{"formula": "NiCo3Si8", "sg": "Pmmm, no. 47", "case": "+3% biaxial strain in the (001) plane, other dimensions held", "xc": "DFT (LDA)", "remark": "doubtful: the average over energy may be far from the value at the Fermi level itself, and can even change the other way", "density of electronic states g(E) within roughly 0.4 eV on either side of the Fermi level [states/eV per atom]": 0.303}